The (100) surface of NaCdSb (Pnma) (ending in Na over Cd, from the bulk band edges) was studied in r2SCAN+rVV10, where its electron affinity (EA) equals 2.73 eV.
The (001) surface of HoRu2SiC (Cmcm) (ending in Ru over C) was studied in r²SCAN, where its electron work function equals 4.57 eV.
Within r2SCAN+U, the (001) surface of Ba2MnTaO6 (I4/mmm) (ending in half a plane of Ba over O) is found to have a site-projected magnetic moment of the outermost Mn atoms of 3.19 μB.
V_Zn in BaZn3V2O8(OH)2 (R-3m) was studied in r2SCAN with HSE06 band edges (remark: By its imaginary polar vibration the perfect crystal would distort at 0 K, and these numbers are for the undistorted form), where its number of singly occupied orbitals in the +2 charge state equals 0.00, its number of singly occupied orbitals in the +1 charge state equals 1, its number of singly occupied orbitals in the 0 charge state equals 0.00 and its number of singly occupied orbitals in the -2 charge state equals 0.00.
Within r²SCAN, a neutral Ru vacancy in Ru3IrO8 (Immm) (site 4f at 0.25 0.5 0, Ru-rich) is found to have a defect formation energy of 4.26 eV.
Si_N in β-Si3N4 (P63/m) (Wyckoff position 2c at (1/3, 2/3, 0.25)) was studied in DD-RSH-CAM (remark: further charges may be stable), where its ε(+2/+3) − Ev equals 0.84 eV, its Ec − ε(+2/+3) equals 6.08 eV, its ε(+1/+2) − Ev equals 0.87 eV, its Ec − ε(+1/+2) equals 6.05 eV, its ε(0/+1) − Ev equals 4.38 eV and its Ec − ε(0/+1) equals 2.54 eV.
Zr_i in La4Zr3O12 (P1) was studied in r2SCAN with HSE06 band edges, where its zero-phonon line energy E_ZPL for capture of a hole by the defect with charge +3 equals 3.63 eV, its lattice reorganization energy λ (h⁺ capture, initial q = +3) equals 0.82 eV, its mean phonon energy of the q → q + 1 hole-capture transition with q = +3 equals 60 meV, its S (Huang–Rhys, lower bound) for h⁺ capture at q = +3 equals 13.6, its ΔEb (classical, nonradiative hole capture, q = +3) equals 2.42 eV and its emission maximum assuming radiative hole capture by a center of charge +3 equals 2.81 eV.
Within r²SCAN, the HoB2(10-11) surface (P6/mmm) (outermost layer B, subsurface Ho) is found to have a surface energy γ of 1.91 J/m2.
A statistically disordered mixed crystal of Cu2ZnSi0.375Ge0.625S4 (Pmn21) was studied in r²SCAN, where its V/N equals 18.3 Å3/atom.
Within HSE, F_S in TiS3 (P21/m) (2e site (0.74, 0.25, 0.45)) (remark: further charges may be stable) is found to have an ε(0/+1) − Ev of 1.00 eV and an Ec − ε(0/+1) of 0.09 eV.
the HfS3(130) surface (Cmcm) (outermost layer S, subsurface S and HfS) was studied in r2SCAN+rVV10, where its surface energy γ equals 0.37 J/m2.
Within r2SCAN+rVV10 with HSE06 band edges, Cu_i in ScI3 (R-3) (remark: further charges may be stable) is found to have a number of singly occupied orbitals in the +2 charge state of 1, a number of singly occupied orbitals in the +1 charge state of 0.00 and a number of singly occupied orbitals in the 0 charge state of 1.
Within r2SCAN with HSE06 band edges, Sn_P in chalcopyrite MgSnP2 is found to have an emission linewidth at 300 K for hole capture by the -1 charge state of 0.25 eV.
The (010) surface of SrMgF4 (Cmcm) (ending in 2 F over Sr) was studied in r²SCAN, where its position of filled surface states above the valence band edge equals 0.71 eV and its isotropic part of the surface stress tensor (positive for tension) equals 0.8 N/m.
C_As in CuPt-ordered Ga0.5Al0.5As (R3m) (3a site, fractional coordinates 0, 0, 0.12, growth limit where the defect forms most readily) was studied in r2SCAN with HSE06 band edges, where its formation energy in the 0 charge state with the Fermi level at the valence band maximum equals 1.91 eV and its formation energy in the -1 charge state with the Fermi level at the valence band maximum equals 1.95 eV.
the ErRh3Si2(011) surface (Imma) (outermost layer Er, subsurface 2 Rh and, on the other side, outermost layer Si, subsurface Si and 4 Rh) was studied in r²SCAN, where its surface energy γ̄ (mean of top and bottom surfaces) equals 2.10 J/m2 and its isotropic part of the mean tensile surface stress equals 1.5 N/m.